Formula; Space group; Theory; Result
rhombohedral ZnSiN₂; R3̄m; PET-OMat-S+D3(BJ) (machine-learned potential); "shear modulus (Hill average) 94.19 GPa; Young's modulus (Hill average) 252.0 GPa; elastic constant C11 513.7 GPa; elastic constant C12 145.2 GPa; elastic constant C13 132.7 GPa; elastic constant C33 480.1 GPa"
TaCoSi; F-43m; DFT (PBEsol); computed band gap 1.25 eV